Calculated properties

When the V + Bi system (two neutral atoms in free space) (lowest state found, impact parameter b = 0, vs. E_cm) is calculated with scalar-relativistic Hartree-Fock (remark: not checked against measurements), the distance of closest approach (at 1000 eV) is 0.658 Å and the distance of closest approach (at 3000 eV) is 0.4712 Å.
We ran scalar-relativistic ωB97M-V on the Pt + Hg system (two neutral atoms in free space) (lowest state found, impact parameter b = 0, vs. E_cm) (remark: not checked against measurements) and found that its distance of closest approach (at 300 eV) is 1.042 Å, its distance of closest approach (at 1000 eV) is 0.792 Å and its distance of closest approach (at 3000 eV) is 0.596 Å.
When the Ca + Rh system (two neutral atoms in free space) (lowest state found, impact parameter b = 0, vs. E_cm) is calculated with scalar-relativistic Hartree-Fock (remark: not checked against measurements), the distance of closest approach (at 3000 eV) is 0.3982 Å.
We ran scalar-relativistic MP2 on the Co + Ba system (two neutral atoms in free space) (lowest state found, impact parameter b = 0, vs. E_cm) (remark: not checked against measurements; far from CCSD(T), as second order isn't enough) and found that its distance of closest approach (at 3 eV) is 1.577 Å, its distance of closest approach (at 10 eV) is 1.470 Å and its distance of closest approach (at 30 eV) is 1.303 Å.